Crystal, Symmetry, Theory, K0 [GPa]
InGaAsSb, Pmm2, PBEsol, 53